Simulation summary

Formula  Symmetry  Case  Theory  Remark  Result
Mg5CrNi2O8  P4/mmm  -  OFR2  -  density of states within about 0.4 eV of the Fermi level 0.162 states/eV per atom; spin polarisation near the Fermi level -51.63 %; largest spin moment on one atom 3.340 μB
Pd-Ag-Au compound Pd4AgAu2  C2/m, monoclinic  -  PBEsol  -  density of states within about 0.4 eV of the Fermi level 1.066 states/eV per atom; energy relative to the C2/c order -0.194 meV/atom
AgSbO  Pnma, orthorhombic  -  PBEsol  -  density of states within about 0.4 eV of the Fermi level 0.186 states/eV per atom; shear modulus (Hill average) 6.02 GPa; Young's modulus (Hill average) 17.40 GPa; Poisson's ratio (Hill average) 0.445; longitudinal speed of sound in a polycrystal 3.019 km/s; transverse speed of sound in a polycrystal 0.952 km/s
yttrium zinc antimonide (YZnSb)  P63/mmc, hexagonal  -  PBEsol  -  density of states within about 0.4 eV of the Fermi level 0.522 states/eV per atom
PuB2C  R-3m, rhombohedral  +4.5% biaxial strain in the (10-10) plane  PBEsol  -  density of states within about 0.4 eV of the Fermi level 1.409 states/eV per atom; spin polarisation near the Fermi level 81.07 %; largest spin moment on one atom 4.423 μB; mean in-plane stress, positive in tension 14.14 GPa
TiMo3Se2Te6  P3m1, trigonal  -  rev-vdW-DF2  -  density of states within about 0.4 eV of the Fermi level 0.335 states/eV per atom
cobalt aluminum germanide (CoAl6Ge2)  P-62m, hexagonal  P-62m order with 42% unlike pairs  TASK  -  density of states within about 0.4 eV of the Fermi level 0.297 states/eV per atom
platinum nickel palladium telluride (Pt2NiPdTe8)  P-1, triclinic  -  rVV10  -  density of states within about 0.4 eV of the Fermi level 0.493 states/eV per atom; shear modulus (Hill average) 26.12 GPa; Young's modulus (Hill average) 67.46 GPa; Poisson's ratio (Hill average) 0.291
zirconium titanium ruthenium nitride (Zr2Ti2Ru3N7)  R3m, rhombohedral  -1.5% biaxial strain in the (0001) plane  OFR2  -  density of states within about 0.4 eV of the Fermi level 0.370 states/eV per atom
Y-Co-Ni-Sn compound YCoNi3Sn6  Cm, monoclinic  -1% biaxial strain in the (001) plane  BLYP  -  density of states within about 0.4 eV of the Fermi level 0.596 states/eV per atom
indium gold aluminum antimonide (In2Au2Al3Sb7)  R3m, rhombohedral  on the lattice of In2Ga2Al3Sb7  PBEsol  -  density of states within about 0.4 eV of the Fermi level 0.294 states/eV per atom
yttrium tantalum nitride (YTaN2)  P3m1, trigonal  P3m1 order with 38% unlike pairs  SCAN+rVV10  -  density of states within about 0.4 eV of the Fermi level 0.163 states/eV per atom
C4H9As7  P21/m, monoclinic  -  r²SCAN+D3(BJ)  -  density of states within about 0.4 eV of the Fermi level 0.098 states/eV per atom
CaPd5AlGa  Cmcm  -  r²SCAN-L  -  density of states within about 0.4 eV of the Fermi level 0.339 states/eV per atom
IrCo2  P-3m1  -  r²SCAN+rVV10  -  density of states within about 0.4 eV of the Fermi level 1.090 states/eV per atom; largest spin moment on one atom 1.905 μB
Mg-Gd-Ni compound Mg2GdNi9  R-3m, rhombohedral  -  PBEsol  -  density of states within about 0.4 eV of the Fermi level 1.071 states/eV per atom; spin polarisation near the Fermi level 16.69 %; largest spin moment on one atom 6.808 μB
iron indium silicide (Fe2InSi)  P4/mmm, tetragonal  spins alternating (100) planes  TM  -  density of states within about 0.4 eV of the Fermi level 0.880 states/eV per atom; largest spin moment on one atom 1.100 μB; energy relative to the ferromagnetic start 2.04 meV per Fe atom
InGeTe2  P4/mmm, tetragonal  -  WC  -  density of states within about 0.4 eV of the Fermi level 0.402 states/eV per atom
chromium sulfide (Cr3S4)  R-3, rhombohedral  at 4 GPa  LDA  -  density of states within about 0.4 eV of the Fermi level 0.652 states/eV per atom
Pd-Au-Ag-In compound Pd5AuAgIn5  Cm, monoclinic  -0.5% biaxial strain in the (100) plane  r2SCAN  -  density of states within about 0.4 eV of the Fermi level 0.362 states/eV per atom; energy relative to the unstrained cell 0.542 meV/atom; mean in-plane stress, positive in tension -0.978 GPa
BaPtSi  P213  -  PBEsol  -  density of states within about 0.4 eV of the Fermi level 0.293 states/eV per atom
Ni-Pd-Al compound NiPd7Al8  Cm, monoclinic  -  HSE06  -  density of states within about 0.4 eV of the Fermi level 0.318 states/eV per atom
Ag-Pd-Au compound Ag2PdAu9  C2/m, monoclinic  -  optB86b-vdW  -  density of states within about 0.4 eV of the Fermi level 0.309 states/eV per atom
magnesium manganese selenide (MgMnSe2)  P4/mmm, tetragonal  -  LDA  not the ground state  density of states within about 0.4 eV of the Fermi level 0.397 states/eV per atom; spin polarisation near the Fermi level -15.52 %; largest spin moment on one atom 3.996 μB; magnetocrystalline anisotropy (positive for an easy axis) -0.014 meV/atom; magnetocrystalline anisotropy per volume (positive for an easy axis) -0.125 MJ/m³; orbital moment of the most magnetic element 0.027 μB
Ta8Ru3Zn  P4/mmm  at 12 GPa  r²SCAN+SOC  -  density of states within about 0.4 eV of the Fermi level 0.676 states/eV per atom
Hf3Zr2MnGaSb2  Amm2, orthorhombic  spins alternating (100) planes  PBEsol  -  density of states within about 0.4 eV of the Fermi level 0.680 states/eV per atom; largest spin moment on one atom 3.596 μB; energy relative to the ferromagnetic start 96.11 meV per Mn atom
C12H12Br2Cl2AuN2  P-1  +2.4% uniaxial strain along [100]  r²SCAN+D3(BJ)  -  density of states within about 0.4 eV of the Fermi level 0.091 states/eV per atom
VCrB2  P-1  -  PBEsol  -  density of states within about 0.4 eV of the Fermi level 0.525 states/eV per atom; energy relative to the C2/m order -5.304 meV/atom
Ti-Nb-W-Co compound TiNb2WCo2  I4mm, tetragonal  -1.5% biaxial strain in the (001) plane  r2SCAN  -  density of states within about 0.4 eV of the Fermi level 1.043 states/eV per atom; energy relative to the unstrained cell 8.188 meV/atom; mean in-plane stress, positive in tension -5.987 GPa
Ag-Au-Pd-Sn compound AgAu4PdSn2  Pm, monoclinic  Pm order with 67% unlike pairs  r2SCAN  -  density of states within about 0.4 eV of the Fermi level 0.315 states/eV per atom; energy relative to the Pmm2 order -1.154 meV/atom
Ga3B3As4Sb2  P3m1, trigonal  on the lattice of Al3B3As4Sb2  PBEsol  -  density of states within about 0.4 eV of the Fermi level 0.144 states/eV per atom
W-Cr-Ni compound WCrNi6  Pmm2, orthorhombic  +1% uniaxial strain along [010]  r2SCAN  -  density of states within about 0.4 eV of the Fermi level 0.847 states/eV per atom; largest spin moment on one atom 2.666 μB